DFT results

O interstitial near the amorphous Al2O3/amorphous SiO2 interface, 3.4 Å into the amorphous Al2O3 from interface 1, bonded to 1 O + 1 Si at charge +1, bonded to 2 Si at charge -2, Fermi level at the VBM of amorphous Al2O3, against O2 molecules; r²SCAN (remark: one site in one model; includes a wider rearrangement of the stack; the defect moves or rebonds away from this site; not converged with the cell's size; an unsure charge correction; not checked against measurements); formation energy of the defect with charge q = -2 2.10 eV
substitutional F at the O site in amorphous InGaZnO4, on a threefold O site with Ga (1.83, 1.85 Å) and Zn (1.96 Å) neighbors in the defect-free host, Fermi energy at the conduction band edge, with respect to ½F2 and ½O2; DD-PBE0 (remark: a learned potential made the glass; not checked against measurements; one site in one model; includes a lasting rearrangement of the glass); formation energy at charge +1 0.15 eV
H* on Si-terminated TaSi2(10-12) with N(CH3)2* preadsorbed at a coverage of 3.9 nm⁻², slab cell with a surface area of 1.53 nm²; RPBE//rev-vdW-DF2 (remark: the same calculation in rev-vdW-DF2 missed its lab check on clean surfaces; the surface itself rearranges); reaction energy of formation from gaseous H2 -0.21 eV; weakening of adsorption relative to the clean surface (positive if weaker) 0.01 eV
adsorbed CH3CHC on Rh(100); optB88-vdW//rev-vdW-DF2 (remark: the same calculation in rev-vdW-DF2 missed its lab check); formation energy ΔEf with respect to gaseous CH4 and H2 1.91 eV